DD-PBE0 on HSE06 geometries predicts that a Zr vacancy in monoclinic zirconium oxide (P21/c, monoclinic) (charge -1, spin 1/2, about C1 symmetry, nucleus: Zr with 7 O at 2.03 to 2.29 Å, 3.13 Å from the atom with the most spin) (remark: the state is in doubt) has a ⁹¹Zr quadrupole coupling constant C_Q of 21.4 MHz and a spin-up minus spin-down electron count in the atom's Voronoi cell of 0.002 electrons.